Calculations on the point defect P_In in zinc-blende indium phosphide (charge +1, spin 1/2, about C3v symmetry, nucleus: P with 3 In at 2.56 to 2.57 Å and 1 P at 2.61 Å, with the most spin) with PBEsol on HSE06 geometries (remark: its structure isn't quite that of the measured centre; the isotropic part lacks core polarization; in a test radical the isotropic part was over 25% off the all-electron value) yield an isotropic ³¹P hyperfine coupling constant of 584 MHz and a ³¹P anisotropic hyperfine coupling constant b (A∥ = a + 2b) of 83.4 MHz.
Calculations on the point defect Zr_Ga in zinc-blende gallium phosphide (space group F-43m, #216) (charge -1, spin 1, about Td symmetry, nucleus: P with 4 Ga at 2.35 to 2.36 Å, 9.74 Å from the atom with the most spin, mean of 12 alike) with HSE (remark: the isotropic part lacks core polarization) yield an isotropic ³¹P hyperfine coupling constant of 2.23 MHz and a ³¹P anisotropic hyperfine coupling constant b (A∥ = a + 2b) of 0.12 MHz.
Calculations on F_C-P_C in 4H-silicon carbide (4H polytype, charge +1, spin 1/2, on the quasi-cubic site of C and the quasi-cubic site of C, about C1 symmetry, nucleus: P with 4 Si at 2.16 to 2.24 Å, part of the defect, 3.54 Å from the atom with the most spin) with PBEsol on HSE06 geometries (remark: the isotropic part lacks core polarization; in a test radical the isotropic part was over 25% off the all-electron value) yield an isotropic ³¹P hyperfine coupling constant of 59.5 MHz and a ³¹P anisotropic hyperfine coupling constant b (A∥ = a + 2b) of 6.77 MHz.